Simulation summary

Compound	Symmetry	Method	Bulk resistivity at room temperature [uOhm cm]
TaW3	P4/mmm	PBEsol+SOC	4.5